formula & system & theory & remark & result \\
\hline
otherwise H-terminated Si(001)-2×1 with +3.0% in-plane strain & reaction Cl* + H* → HCl(g) (recombinative desorption) with one atom from each of two neighbouring top atoms that aren't dimerised (SiH-Cl and SiH-H), 2.51 nm² cell & transition-state theory on r2SCAN+rVV10 & this method missed its lab check on barriers; a lower path may exist & log₁₀ of the first-order rate constant for barrier crossing at 400 °C, in s⁻¹ -2.8; log₁₀ of the first-order rate constant for barrier crossing at 600 °C, in s⁻¹ 0.8; log₁₀ of the first-order rate constant for barrier crossing at 800 °C, in s⁻¹ 3.1; log₁₀ of the first-order rate constant for barrier crossing at 1000 °C, in s⁻¹ 4.7 \\
(100) surface of Si$_{0.5}$Ge$_{0.5}$ whose dimers each carry OH on silicon and H on germanium, on alternate sides of the row & etch step (*Ge)(*GeH)(*Si)Si(OH) + H2O(g) + H2O(g) → (*Ge)(*GeH)Si(OH)2 + *SiH + H2O(g) (H2O breaking the Si-Si back bond, with a second H2O as the proton's relay), at the Si that starts bonded to O at 1.66, Si at 2.36, Ge at 2.40 and Ge at 2.47 Å, whose 2.36 Å bond breaks, 1.22 nm² cell & transition-state theory on HSE06-D3(BJ)//r2SCAN+rVV10 & r2SCAN+rVV10 missed its lab check on barriers; one random arrangement of the alloy & log₁₀[k(25 °C)/s⁻¹] for reaction from the adsorbed complex -17.8; log₁₀[k(250 °C)/s⁻¹] for reaction from the adsorbed complex -5.5; log₁₀[k(600 °C)/s⁻¹] for reaction from the adsorbed complex 1.0 \\
Cu(111) with 1.1 I/nm² on the terrace & etch step *Cu + *I → CuI(g) (the Cu is an adatom, and takes I from the terrace), 0.88 nm² cell & transition-state theory on rev-vdW-DF2//r2SCAN+rVV10 & not checked against measurements; a higher saddle may lie on the way; the products lie above the transition state & log10 of the barrier-crossing rate constant in s⁻¹ at 25 °C 11.6; log10 of the barrier-crossing rate constant in s⁻¹ at 250 °C 11.9; log10 of the barrier-crossing rate constant in s⁻¹ at 600 °C 12.0 \\
β-Si$_{3}$N$_{4}$(0001) surface with 6.0 NH$_{2}$/nm² and 6.0 NH/nm² & reaction N-H* + SiH3(NSi2H6) → N-SiH3* + disilazane (first ligand exchange), 1.50 nm² cell & transition-state theory on rev-vdW-DF2//r2SCAN+rVV10 & r2SCAN+rVV10 missed its lab check on barriers; a higher saddle may lie on the way; a lower path may exist & lg(k/s⁻¹), adsorbed state → TS, at 300 °C 3.5; lg(k/s⁻¹), adsorbed state → TS, at 400 °C 4.7 \\